DFT results

At the r2SCAN+rVV10 level, a surface Ir atom (bonded to 9 Ir, and to 2 C of the adsorbate; 0.2 Å above the adsorbate-free surface's top heavy atom) beside intact adsorbed Ir(acac)3 on Ir(111) (clean surface) (surface coverage 0.63 nm⁻²) shows an Ir-Ir bond length (min) of 2.67 Å, a maximum Ir–Ir bond length of 2.84 Å, a closest Ir–C contact distance to the adsorbate of 2.16 Å and a distance from Ir to its farthest bonded C neighbour in the adsorbate of 2.19 Å.